According to r2SCAN, the (0001) surface of ZnHfO3 (space group R-3) has an adsorption energy of whole H2 in r2SCAN of -0.09 eV. At the r2SCAN level, the (100) surface of BaMo3O10 (space group P21/c) shows an adsorption energy of whole H2 in r2SCAN of -0.08 eV. At the r2SCAN level, the (100) surface of CaNd2Te4 (space group I-42d) shows an adsorption energy of whole H2 in r2SCAN of -0.13 eV.